Calculated properties

AlCl3 on the fluorinated (001) surface of monoclinic HfO2 carrying 7.6 bridging F atoms per nm², non-dissociative adsorption, θ = 0.95 nm⁻²; r2SCAN+rVV10 (remark: not checked against measurements; one of several forms of this termination; counts from the monomer, though the vapour can be largely dimers; the surface is metastable, as it has a lower form); binding energy to the surface (negative if bound) -2.41 eV
InCl3 adsorbed on bare Si(100), with buckled dimers (p(2×2)), coverage 0.85 per nm², intact; ωB97M-V//r2SCAN+rVV10 (remark: the same calculation in r2SCAN+rVV10 missed its lab check; partly dissociated, with a bond stretched by over 18%; counts from the monomer, though the vapour can be largely dimers; at best metastable, as a reacted form is lower in r2SCAN+rVV10); binding energy to the surface (negative if bound) -3.56 eV
ZnEt2 adsorbed on a free monolayer of h-BN, non-dissociative adsorption, θ = 0.74 nm⁻²; RPBE-D3//r2SCAN+rVV10 (remark: not checked against measurements); binding energy to the surface (negative if bound) -0.50 eV
CH2CHCHCCH2/PtSi(011), Si-terminated, axes b < a < c; RPBE//rev-vdW-DF2 (remark: the same calculation in rev-vdW-DF2 missed its lab check); ΔE_ads (negative for stable adsorption) -2.00 eV; reaction energy of formation from gaseous CH4 and gaseous H2 5.55 eV
TiCp2Me2 adsorbed on hydroxylated α-Al2O3(0001), with 15.3 bridging OH per nm², non-dissociative adsorption, θ = 0.73 nm⁻²; rev-vdW-DF2//r2SCAN+rVV10 (remark: not checked against measurements); binding energy to the surface (negative if bound) -0.74 eV
CO/IrSi(011), Si-terminated, axes b < a < c; optB88-vdW//rev-vdW-DF2 (remark: the same calculation in rev-vdW-DF2 missed its lab check); ΔE_ads (negative for stable adsorption) -1.44 eV; ΔE_f (vs. CH4(g), H2O(g), H2(g)) 1.19 eV
MoF6 on hydroxylated rutile SnO2(110) (4.7 terminal OH, 4.7 bridging OH per nm²), non-dissociative adsorption, θ = 0.78 nm⁻²; ωB97M-V//r2SCAN+rVV10 (remark: not checked against measurements; depends on the slab's thickness); binding energy to the surface (negative if bound) -0.59 eV
CF3COOH adsorbed on 4H-SiC(0001), with one OH on each top Si atom, coverage 1.02 per nm², intact; RPBE-D3//r2SCAN+rVV10 (remark: not checked against measurements; an idealized termination); binding energy to the surface (negative if bound) -0.54 eV
TaF5/c-TaN(100), clean surface, distorted, non-dissociative adsorption, θ = 0.65 nm⁻²; vdW-DF2 (remark: the same calculation in r2SCAN+rVV10 missed its lab check; the clean slab has a lower form in this method; distant slab atoms move, so it may depend on the cell's size; the thin slab distorts; counts from the monomer, though the vapour can be largely dimers; the surface is metastable, as it has a lower form); binding energy to the surface (negative if bound) -2.91 eV
MoF6 adsorbed on Mo/N-terminated β-Mo2N(001); RPBE//rev-vdW-DF2 (remark: the same calculation in rev-vdW-DF2 missed its lab check); ΔE_ads (negative for stable adsorption) -2.58 eV; formation energy (reference species: Mo(s), HF(g), H2(g)) -3.72 eV
Ru(CO)4 on Ru(0001) with 9.8 preadsorbed H atoms per nm², 1.02 nm² surface supercell; r2SCAN+rVV10//rev-vdW-DF2 (remark: the same calculation in rev-vdW-DF2 missed its lab check on clean surfaces; it may split as it lands); ΔE_ads (negative for stable adsorption) -3.97 eV
adsorbed Al(C2H5)Cl2 on Al-terminated θ-CuAl2(001); RPBE//rev-vdW-DF2 (remark: the same calculation in rev-vdW-DF2 missed its lab check); ΔE_ads (negative for stable adsorption) -0.84 eV; E_form using solid Al and CH4, HCl and H2 gases as references -1.34 eV
Zr(NEtMe)4 adsorbed on bare monoclinic ZrO2(-111), coverage 0.75 per nm², intact; RPBE-D3//r2SCAN+rVV10 (remark: not checked against measurements); binding energy to the surface (negative if bound) -2.94 eV
O2 on an a-SiO2 slab with a surface density of 4.1 F per nm², non-dissociative adsorption, θ = 0.69 nm⁻²; RPBE-D3//r2SCAN+rVV10 (remark: not checked against measurements; one small patch, and a learned potential made the glass; the surface is metastable, as it has a lower form); binding energy to the surface (negative if bound) -0.12 eV
methanol adsorbed on clean W(110), non-dissociative adsorption, θ = 0.88 nm⁻²; RPA@PBEsol//r2SCAN+rVV10 (remark: not checked against measurements); binding energy to the surface (negative if bound) -0.82 eV
SiMe3Cl adsorbed on fluorinated wurtzite ZnO(10-10), with 11.9 F per nm², non-dissociative adsorption, θ = 0.75 nm⁻²; r2SCAN+rVV10 (remark: not checked against measurements; the surface is metastable, as it has a lower form; at best metastable, as a reacted form is lower in r2SCAN+rVV10; a bond of the surface opens); binding energy to the surface (negative if bound) -0.75 eV
N2O adsorbed on Cu(111); optB88-vdW//rev-vdW-DF2 (remark: the same calculation in rev-vdW-DF2 missed its lab check); ΔE_ads (negative for stable adsorption) -0.20 eV; ΔE_f (vs. NH3(g), H2O(g), H2(g)) 4.09 eV
MoOCl2 adsorbed on Si-terminated Mo3Si(110); r2SCAN+rVV10//rev-vdW-DF2 (remark: the same calculation in rev-vdW-DF2 missed its lab check; some starts fell apart, so it may be short-lived); ΔE_ads (negative for stable adsorption) -3.78 eV; E_form using solid Mo and HCl, H2O and H2 gases as references -2.81 eV
Ti(CH3CH(CH3)O)4 adsorbed on Si-terminated C54-TiSi2(111) precovered with 17.6 Ti per nm², 1.82 nm² cell; rev-vdW-DF2 (remark: this method missed its lab check on clean surfaces; an adsorbed state may be short-lived); ΔE_ads (negative for stable adsorption) -5.37 eV; change in adsorption energy relative to the clean surface (positive = weaker binding) -3.54 eV
SiO adsorbate on Mo(321); r2SCAN+rVV10//rev-vdW-DF2 (remark: the same calculation in rev-vdW-DF2 missed its lab check); ΔE_ads (negative for stable adsorption) -5.09 eV; ΔE_f (vs. H2O(g), SiH4(g), H2(g)) -3.34 eV
SiH3CH2CHCH2 adsorbed on Ni-terminated δ-Ni2Si(100) (axes b < a < c); r2SCAN+rVV10//rev-vdW-DF2 (remark: the same calculation in rev-vdW-DF2 missed its lab check); ΔE_ads (negative for stable adsorption) -3.18 eV; ΔE_f (vs. CH4(g), SiH4(g), H2(g)) 0.22 eV
O3 adsorbate on Pt(111); rev-vdW-DF2 (remark: this method missed its lab check); ΔE_ads (negative for stable adsorption) -1.86 eV; reaction energy of formation from gaseous H2O and gaseous H2 6.73 eV
atomic F adsorbed on a free monolayer of MoS2, with one top S in 16 missing, 0.72 adsorbates per nm²; r2SCAN+rVV10 (remark: not checked against measurements); binding energy to the surface (negative if bound) -4.50 eV; E(adsorbate/surface) − E(surface) − ½E(F2) -3.64 eV
Si0.5Ge0.5(100)-(2×1) with Cl-capped dimers (one Cl per dimer atom) and adsorbed MoO2Cl2, non-dissociative adsorption, θ = 0.82 nm⁻²; rev-vdW-DF2//r2SCAN+rVV10 (remark: not checked against measurements; one random arrangement of the alloy; at best metastable, as a reacted form is lower in r2SCAN+rVV10); binding energy to the surface (negative if bound) -0.29 eV